Crystal  Symmetry  Theory  Result
Zn<sub>2</sub>AgSc<sub>2</sub>  P4/mbm  r2SCAN  Bader volume averaged over Sc sites 12.2 Å^3; Bader volume averaged over Ag sites 25.6 Å^3; Bader volume averaged over Zn sites 21.3 Å^3
Sc5Sn2  C2/c  r2SCAN  Bader volume averaged over Sc sites 17.0 Å^3; Bader volume averaged over Sn sites 39.2 Å^3
Ni<sub>3</sub>Na<sub>2</sub>Se<sub>4</sub>  Fmmm  r2SCAN  Bader volume averaged over Na sites 10.7 Å^3; Bader volume averaged over Ni sites 15.3 Å^3; Bader volume averaged over Se sites 28.9 Å^3
AlPtCa<sub>2</sub>O<sub>6</sub>  P2<sub>1</sub>/c  r2SCAN  Bader volume averaged over Ca sites 10.9 Å^3; Bader volume averaged over Pt sites 11.5 Å^3; Bader volume averaged over Al sites 3.2 Å^3; Bader volume averaged over O sites 11.9 Å^3